Computed values

* ordered Na0.5Li0.5MgF3 (Immm): HSE06 hybrid DFT calculated energy gap 9.4 eV